DFT results

Within rev-vdW-DF2, Al(CH$_3$)$_2$Cl adsorbed on Al/Ni-terminated NiAl(110) precovered with 1.2 iPr-dad per nm² (1.64 nm² cell, iPr-dad: 1,4-diisopropyl-1,4-diazabutadiene) is found to have a closest Al(ads)–Ni(surf) contact of 2.50 angstrom, a shortest Al(adsorbate)–Al(surface) bond length of 3.00 angstrom, a closest Cl(ads)–Al(surf) contact of 2.51 angstrom, a longest intra-adsorbate Al-C bond length of 2.00 angstrom and an intramolecular Al–Cl bond length of the adsorbed species of 2.39 angstrom.